First-principles data

CH3CH(CH3)OH(ads) on Ir(111) (1.9 CH3C5H4/nm² preadsorbed), 1.61 nm² cell | rev-vdW-DF2 | intra-adsorbate C–C bond length: 1.52 Å | C-O bond length of the adsorbed species: 1.44 Å